Task: estimate the r2SCAN+U result for FeCoCs2O6 (space group Pm, no. 6).
Answer: maximum local magnetic moment 2.63 Bohr magnetons, net magnetization 0.00 T and energy by which FM order is favored over the best competing order -1 meV per magnetic atom

Task: estimate the HSE06 result for InTlSi2Se6 (space group P1, no. 1).
Answer: calculated lowest direct bandgap 3.30 eV

Task: estimate the r²SCAN result for NiCoTi4 (space group P4/mmm, no. 123).
Answer: bulk modulus B 146 GPa

Task: estimate the PBE+U result for RuFeBa2O6 (space group C2/m, no. 12).
Answer: enthalpy of formation -2.20 eV per atom

Q: What does HSE06 give for GaPtZrLi (space group F-43m, no. 216)?
A: The calculated lowest direct bandgap is 2.35 eV.

Task: estimate the PBE0 result for potassium antimony hexafluoride (KSbF6) (space group R-3, no. 148).
Answer: calculated energy band gap 8.42 eV

Q: What does r2SCAN+rVV10 give for LuBi2U3Te3 (space group P63/mcm)?
A: The maximum local magnetic moment is 2.88 Bohr magnetons, the net magnetization is 0.44 T, the abs((N_↑ − N_↓)/(N_↑ + N_↓)) at EF is 74 % and the energy by which FM order is favored over the best competing order is 5 meV per magnetic atom.

Q: What does r²SCAN give for Sn3Zn3La2Sr (space group P-6m2, no. 187)?
A: The enthalpy of formation is -0.69 eV per atom.